Within the relaxation of a second structure type (r²SCAN+rVV10), AgAt [Fm-3m] is found to have a change in DFT band gap on going to the zinc-blende structure of 0.31 eV and a volume difference of the zinc-blende polymorph relative to the original structure of 24.7 %. Within the relaxation of a second structure type (r²SCAN+rVV10), rock-salt LiBr [Fm-3m] is found to have a change in DFT band gap on going to the zinc-blende structure of -0.31 eV and a volume difference of the zinc-blende polymorph relative to the original structure of 21.6 %. Within the relaxation of a second structure type (r²SCAN+rVV10), LiI [Fm-3m] is found to have a change in DFT band gap on going to the zinc-blende structure of 0.00 eV and a volume difference of the zinc-blende polymorph relative to the original structure of 20.8 %.